Calculated properties

LAK ΔSCF on r2SCAN geometries gives the O atom (of those within 4 Å) whose 1s level changes most at an O vacancy holding one H (charge -1; with two electrons trapped on metals) in amorphous InGaZnO4 of low density (5.53 g/cm³) (remark: not checked against measurements; a learned potential made the glass; some sites may ionize in a larger cell; some sites aren't minima in HSE06; some sites include a lasting rearrangement of the glass; most sites are probably less stable than at charge +1) a 1σ of the O 1s CLS (N = 24 sites) of 0.59 eV.